First-principles data

Q: What does r²SCAN+rVV10 with HSE06 band edges give for Ba₃P₁₄(011) grown on Ca₂GeO₄(100)?
A: The valence band offset (film relative to the substrate) is 1.06 eV and the conduction band offset (film relative to the substrate) is -1.96 eV.